Simulation summary

Task: estimate the HSE result for aluminum-site lead in alpha-aluminum fluoride.
Answer: nearest-neighbour distance d_NN of Pb (neighbour: F), charge +1 2.01 Å, displacement of Pb from the lattice site in charge state +1 0.01 Å, nearest-neighbour distance d_NN of Pb (neighbour: F), charge 0 2.15 Å, displacement of Pb from the lattice site in charge state 0 0.00 Å, nearest-neighbour distance d_NN of Pb (neighbour: F), charge -1 2.27 Å and displacement of Pb from the lattice site in charge state -1 0.36 Å